Simulation summary

One CH4 molecule in densified vitreous SiO₂ was studied in transition-state theory on r2SCAN+rVV10 (remark: not checked against measurements; the glass is a bond-switching model; uncertain by an order of magnitude or more; a real film may be far more permeable), where its decadic logarithm of the gas permeability coefficient in mol/(m s Pa), low-concentration limit, 25 °C, median of 5 model cells equals -62.3, its decadic logarithm of the gas permeability coefficient in mol/(m s Pa), low-concentration limit, 200 °C, median of 5 model cells equals -45.2, its decadic logarithm of the gas permeability coefficient in mol/(m s Pa), low-concentration limit, 400 °C, median of 5 model cells equals -36.4 and its decadic logarithm of the gas permeability coefficient in mol/(m s Pa), low-concentration limit, 900 °C, median of 5 model cells equals -27.5.